Within DFT-r2SCAN, a (100)-oriented Hf2CSi surface [Pmn21] (film 6.4 angstroms in thickness) is found to have an average DOS within approximately ±0.2 eV of the Fermi level of 0.316 states/eV per atom.
a (100)-oriented costibite CoSbS surface [Pmn21] (film 7.2 angstroms in thickness) was studied in DFT-PBEsol, where its average DOS within approximately ±0.2 eV of the Fermi level equals 0.764 states/eV per atom.
Within PW91, FeB-type HfSi [Pnma] is found to have an average DOS within approximately ±0.2 eV of the Fermi level of 0.216 states/eV per atom.
Within DFT (LDA), BaZrGe2 [Pmn21] is found to have an average DOS within approximately ±0.2 eV of the Fermi level of 0.607 states/eV per atom.